Simulation summary

At the DFT (r2SCAN) level, rhombohedral RaPtCl6 (R-3m) (-0.75% (0001) biaxial strain) shows a cell volume per atom of 26.5 A^3/atom.
According to hybrid DFT (HSE06), BaCu2TiS4 (I222) (at 3 GPa) has an a of 5.980 angstrom, a unit cell dimension b of 7.146 angstrom, a cell parameter along the c axis of 7.995 angstrom, a calculated density of 4.283 g/cm³, an average nearest-neighbor distance of 2.323 angstrom and a shortest S–neighbor distance in the first coordination shell of 2.196 angstrom.
According to DFT (r2SCAN), rhombohedral CaCoF6 (R-3m) (remark: doubtful) has a theoretical Eg of 0.63 eV.
At the DFT (PBEsol) level, tetragonal Fe4Ni3 (I4/mmm) shows a cell volume per atom of 10.8 A^3/atom.
According to PET-OMAD-S (machine-learned potential), Cd4HgSTe4 (Cm) has a bulk elastic modulus of 43 GPa.
At the PBEsol+DMFT level, monoclinic Zr4HfTaMo2C8 (C2/m) (-1% (001) biaxial strain) shows a theoretical Eg of 0.00 eV.
At the DFT (PBEsol) level, orthorhombic Li2InBS4 (Aem2) (remark: doubtful) shows an orientationally averaged effective hole mass (harmonic average) of 0.938 m0.
According to DFT (r2SCAN), tetragonal Pb2SnZnSe4 (P4/mmm) (in the Pb2SnZnS4 lattice) has an average nearest-neighbor distance of 2.742 angstrom and a Se-site bond distance averaged over the first neighbor shell of 2.849 angstrom.
According to hybrid DFT (HSE06), tetragonal SiSn (P4122) ([100]–[001] shear strain: +1.8%) has a theoretical Eg^dir of 0.443 eV, a strain energy of 1.430 meV atom⁻¹ and a shear component of the stress tensor of 0.951 GPa.
According to hybrid DFT (HSE06), Cs2Cu2HfSe4 (C2) has a theoretical Eg of 0.99 eV.
At the PET-OMat-S (machine-learned potential) level, monoclinic Ta2Pd4Au3 (C2/m) shows a lowest q = 0 optical phonon frequency ν_opt (minus sign if imaginary) of 73.98 cm⁻¹.
According to DFT (r2SCAN), orthorhombic Nb5Sn (Cmmm) has a bulk elastic modulus of 169 GPa.